Calculated properties

| Formula | Space group | Case | Method | CBM effective mass [m_e] |
|---|---|---|---|---|
| Sr2HgB2O6 | R-3m | -3% biaxial strain in the (0001) plane, other dimensions held | r2SCAN | 0.38 |
| theta-aluminum(III) oxide | - | - | r2SCAN | 0.39 |
| monoclinic In2ScYN4 | Pm, No. 6 | (001) in-plane biaxial strain of +1.5% | PBEsol | 0.21 |
| monoclinic Al3GaZn2O8 | Cm, No. 8 | (100) in-plane biaxial strain of +2.4% | SCAN | 0.31 |